First-principles data

formula; symmetry; case; functional; remark; result
a-In–Ga–Zn–O with cation ratio In:Ga:Zn = 3:1:1; -; "O atom (neighbours Zn at 1.89 Å (which has 4 O), In at 2.19 Å (6 O), In at 2.21 Å (5 O), In at 2.27 Å (5 O); 3.0 Å from the defect) at an O vacancy (charge 0; the missing O was bonded to 3 In and 1 Zn; nearest metals In at 2.0 Å, In at 2.1 Å, Zn at 2.5 Å, In at 2.7 Å and Zn at 2.9 Å), convolved with a 1 eV broadening function, energies calibrated on the observed peak of ZnO"; r²SCAN with half a core hole; "such values missed their lab check; a learned potential made the glass; it may ionize in a larger cell"; "onset of the O K-edge absorption (where the cross-section reaches 0.25 Mb) 530.91 eV; centroid of the O K-edge absorption (over 528 to 548 eV) 537.87 eV; peak energy of the O K-edge absorption (1st of 2 peaks) 535.4 eV; peak energy of the O K-edge absorption (2nd of 2 peaks) 538.4 eV"
a-Si3N4 with 4.3 NH2/nm² and 4.3 NH/nm²; -; "etch step (*N)2SiF2 + HF(g) → (*N)SiF3 + *NH (HF breaking the Si-N back bond; once the site has reacted with 1 HF), fourfold-coordinated Si, initially 1.59/1.61 Å from its F neighbors and 1.73/1.75 Å from its N neighbors, 1.73 Å bond dissociates, 1.16 nm² simulation cell"; transition-state theory on r²SCAN+rVV10; "this method missed its lab check on barriers; a proton is already shared or passed in the adsorbed state; its edge-sharing tetrahedra may be unusually reactive; one patch of a glass that a learned potential made; one site of one small amorphous model; the surface is metastable, as it has a lower form"; "log10 of the rate constant of crossing the barrier in s⁻¹ (from the adsorbed state, 25 °C) -12.0; log10 of the rate constant of crossing the barrier in s⁻¹ (from the adsorbed state, 250 °C) -1.2; log10 of the rate constant of crossing the barrier in s⁻¹ (from the adsorbed state, 600 °C) 4.5"
amorphous gallium-zinc oxide (5:1 Ga:Zn); -; "O atom (bonded to 3 Ga; 2.80 Å from the defect) at interstitial H (charge -1; as H on metal; nearest metals Ga at 1.5 Å, Ga at 2.7 Å, Ga at 2.8 Å, Ga at 3.2 Å and Zn at 3.4 Å)"; HSE06 on r²SCAN geometries; "such values missed their lab check; a learned potential made the glass; usually not the lowest form at this charge"; quadrupole coupling C_Q of ¹⁷O 5.61 MHz
ZnO; -; fluorine–vacancy defect pair (F_{O}–V_{Zn}), M_tot = 1 μ_B at q = 0, M_tot = 0 μ_B at q = -1; HISS; such values missed their lab check; emission width at 0 K (electron capture at charge 0) 0.48 eV
β-ZrF4 (100) surface; -; ligand transfer F* + SiBr4 → Br* + SiFBr3, which hands Br to a top Zr atom (originally bonded to 6 F), A = 1.54 nm² per surface cell; rev-vdW-DF2//r²SCAN+rVV10; "not checked against measurements; the product has a lower form"; "reaction energy (from the separated reactants to the separated products) 0.16 eV; desorption energy of the gaseous product 0.54 eV"
CoSi2; Fm-3m; decohesion at a (111) layer of aluminum atoms substituting for cobalt, fluorite prototype, 2.05 Al/nm² or 1 per 4 primitive cells in the plane, uncharged cell, cleavage between planes with d = 1.53 Å, Si outermost on both fracture surfaces; r2SCAN; -; "traction (at a rigid opening of 0.25 Å) 25.8 GPa; traction (at a rigid opening of 0.45 Å) 29.7 GPa; traction (at a rigid opening of 0.65 Å) 27.3 GPa; traction (at a rigid opening of 0.9 Å) 20.6 GPa; traction (at a rigid opening of 1.4 Å) 7.06 GPa; traction (at a rigid opening of 2.2 Å) 2.07 GPa"
Mo-site-doped 2H-MoS2 (P63/mmc) with an atomic ratio Sn/(Mo + Sn) of 4.17% (7.7×10²⁰ cm⁻³); -; bulk, neutral dopants in a periodic supercell, pristine r2SCAN+rVV10 lattice constants, C2v site symmetry, SOC neglected; HSE06 on r²SCAN+rVV10 geometries; not checked against measurements; calculated band gap of the undoped host 1.489 eV
AlN; -; sulfur–zinc defect pair (S_{N}–Zn_{Al}), charge +1, spin 1/2, about Cs symmetry, nucleus: Al with 4 N at 1.89 Å, 2.87 Å from the atom with the most spin; HSE06; the isotropic part lacks core polarization; "principal ²⁷Al hyperfine value (smallest in size) 6.42 MHz; principal ²⁷Al hyperfine value (middle in size) 6.43 MHz; principal ²⁷Al hyperfine value (largest in size) 7.63 MHz"
F_O-doped TiO2 anatase (I41/amd) at 3.12% O-site occupancy (1.8×10^21 cm^-3); -; periodic dopants in the neutral charge state, lattice vectors of the r2SCAN-relaxed undoped host, spin-orbit effects omitted; HSE06 on r²SCAN geometries; this method missed its lab check; calculated change in the band gap on doping (between the host-like band edges) -0.005 eV
CaAu2; Imma; -; r²SCAN+SOC; not checked against measurements; "product ρλ of resistivity and mean free path (constant mean free path, along a) 12.9 ×10⁻¹⁶ Ω m²; product ρλ of resistivity and mean free path (constant mean free path, along b) 22.6 ×10⁻¹⁶ Ω m²; product ρλ of resistivity and mean free path (constant mean free path, along c) 15.4 ×10⁻¹⁶ Ω m²; product ρλ of resistivity and mean free path (constant mean free path, averaged over directions) 16.1 ×10⁻¹⁶ Ω m²"
clean GaAs(110) (ε∥ = −3.0%); -; neutral Si atom on Ga's site, lateral cell area of 1.27 nm²; r²SCAN+rVV10; -; "mean length of the Si atom's bonds to the host (in the top atomic layer) 2.36 Å; mean length of the Si atom's bonds to the host (in the second atomic layer) 2.37 Å; mean length of the Si atom's bonds to the host (in the third atomic layer) 2.36 Å; mean length of the Si atom's bonds to the host (in the fourth atomic layer) 2.36 Å; mean length of the Si atom's bonds to the host (in the sixth atomic layer) 2.38 Å"
Si(100)-(2×1):H with one H per dimer atom; -; etch step H2O2(g) → H2O (near the surface, with no covalent bond to it) + O (on the site's neighbour Si and the site's own Si), with the surface's Si-Si (the named bond) parted (the first reaction of H2O2 near the Si-Si back bond of (*Si)2(*SiH)Si(OH)), 1.18 nm² slab model; transition-state theory on RPBE//r²SCAN+rVV10; "r2SCAN+rVV10 missed its lab check on barriers; a lower path may exist; another bond may react more easily"; "log10 of the rate of crossing the barrier in s⁻¹ (from the gas at 1 Torr, per free site, 25 °C) -14.0; log10 of the rate of crossing the barrier in s⁻¹ (from the gas at 1 Torr, per free site, 250 °C) -7.3; log10 of the rate of crossing the barrier in s⁻¹ (from the gas at 1 Torr, per free site, 600 °C) -3.6"
vacant O site in low-density amorphous InGaZnO4 (mass density 5.24 g/cm³); -; simulation cell of 168 atoms, sample ID 2; HSE06 (relaxed in HSE06); "a learned potential made the glass; not checked against measurements; the RPA puts such levels lower in energy"; transition level below conduction band (+2/0, between each charge's most stable site) 0.12 eV
amorphous indium-gallium oxide (1:2 In:Ga); -; "O atom (bonded to 2 In and 1 Ga; 3.51 Å from the defect) at an O vacancy holding two H (charge +2; as one H on metal and a hydroxyl; the missing O was bonded to 2 In and 1 Ga; nearest metals Ga at 1.9 Å, In at 2.3 Å, In at 2.4 Å, In at 3.4 Å and Ga at 3.5 Å)"; HSE06 on r²SCAN geometries; "such values missed their lab check; a learned potential made the glass; includes a lasting rearrangement of the glass"; quadrupole coupling C_Q of ¹⁷O 6.50 MHz
aqueous SiH2(GeH3)-GeH3 + F⁻ reaction (Si–Ge cleavage, SiGe cluster model); -; with 2 extra explicit water molecules and 1 M etchant, via an associative route; r²SCAN-D4/SMD//B3LYP-D4; "this method missed its lab check; no saddle was found, so a constrained structure stands in for it; in ωB97M-V/SMD it lies below a neighboring minimum, so is no barrier from that side"; Gibbs energy of the second transition state relative to the separated reactants (Si-Ge breaks, 25 °C) 56.6 kJ/mol
transition state in the aqueous cleavage of the Si-H bond of Si(SiH3)3-H (a cluster model of silicon) by water; -; "2 further explicit waters, in pure water, direct path with no adduct; at this point: Si-O forms, Si-H breaks and 3 H transfers"; ωB97M-V/SMD//B3LYP-D4; -; "Si-H Wiberg bond order (bond to the leaving group) 0.41; intrinsic atomic orbital charge on the central Si 0.49 e; intrinsic atomic orbital charge on the leaving H -0.30 e; Si-O Wiberg bond order (forming bond) 0.62"
polar orthorhombic (Pca21) ZrO2 with Zn on 3.12% of the cation sites and compensating vacancies on 1.56% of the O sites; -; (001) film at +2% biaxial strain, one quasi-random Zr31ZnO63 cell, single domain, axis 1 the long one and 3 along the polarization as counted from fluorite; PBEsol; not checked against measurements; piezoelectric constant d33,f of a clamped film (along its normal) -6.06 pm/V
a-In–Ga–Zn–O with cation ratio In:Ga:Zn = 1:2:1; -; "Zn atom (bonded to 5 O; 3.51 Å from the defect) at interstitial H (charge +1; as a hydroxyl; nearest metals Ga at 2.4 Å, Ga at 2.5 Å, In at 2.6 Å, Ga at 2.7 Å and In at 3.0 Å)"; LAK on r²SCAN geometries; "such values missed their lab check; a learned potential made the glass"; quadrupole coupling C_Q of ⁶⁷Zn 11.8 MHz
amorphous HfAl2O5; -; reaction Al-O + H2 → Al-H + H-O of one molecule with one Al-O bond, at one 1.8 Å bond picked for a low transition state, with the attacked Al bonded to 4 O, and the leaving O to 3 Al at angles of 120° and 131° to the bond, in the product; r²SCAN+rVV10; "a learned potential made the glass; other bonds change too"; "Bader charge of the attacked Al 2.47 e; Bader charge of the leaving O -1.54 e; Bader charge of the molecule's attacking H -0.67 e; Bader charge of the transferred H 0.57 e"
pristine Ir(111); -; ordered monolayer of the amine C4H11N (R-NH2 → RNH2*, R = butyl); BEEF-vdW on rev-vdW-DF2 geometries; this kind of calculation missed its lab check; packing density with the lowest energy per molecule (out of 3.93, 4.49 and 5.24) 3.93 molecules/nm²
reaction NiCp(NO)* → Ni(Cp)* + NO* on Ni-terminated δ-Ni2Si(100) (axes b < a < c) precovered with 2.9 N(CH3)2 per nm²; -; lateral cell area: 1.05 nm²; harmonic transition-state theory on optB88-vdW//rev-vdW-DF2; "the same calculation in rev-vdW-DF2 missed its lab check on clean surfaces' barriers; the layer rearranges into a higher form than its reference, and a lower one may exist; an adsorbate's ring lies on the surface, and has nearly left its metal; the barrier may be too high, as the path starts above the reactants' lowest state; may be too fast, as any rise to the separated fragments isn't counted"; "log10 of the forward rate constant in s⁻¹ (200 °C) 5.5; log10 of the forward rate constant in s⁻¹ (300 °C) 6.8; log10 of the forward rate constant in s⁻¹ (400 °C) 7.7"
MgO; -; fluorine–vacancy defect pair (F_{O}–V_{Mg}), charge +2, spin 3/2, about C2v symmetry, nucleus: O with 6 Mg at 2.08 to 2.14 Å, 2.93 Å from the atom with the most spin, mean of 4 alike; DD-PBE0 on HSE06 geometries; HSE06, which gave the structure, may spread the hole too far; "isotropic ¹⁷O hyperfine coupling a -0.89 MHz; axial ¹⁷O hyperfine coupling b (A∥ = a + 2b) -1.57 MHz; quadrupole coupling eQVzz/h of ¹⁷O -0.67 MHz; net spin on the atom (in its Voronoi cell) 0.025 electrons"
reaction AlH(Cp)* → Al(Cp)* + H* on Al/Ru-terminated RuAl(110); -; -; rev-vdW-DF2; -; "Al-H distance in the transition state (breaking bond) 2.51 Å; magnitude of the transition state's imaginary frequency (rigid slab) 261 cm-1; net Bader charge on the adsorbate in the transition state 0.16 e; zero-point correction to the forward barrier -0.03 eV"
Al2SiO5 (amorphous); -; reaction Al-O + NH3 → Al-NH2 + H-O of one molecule with one Al-O bond, at the bond with the lowest-energy activated complex found; r²SCAN+rVV10; "barely checked against measurements; a learned potential made the glass; probably about 0.2 eV too low, to judge by coupled cluster on molecules; the search is unsure in glasses with a metal; the attacked bond doesn't fully break; includes the molecule's move from another atom, where it may react more easily"; activation barrier (from the molecule's lowest state beside the bond) 1.41 eV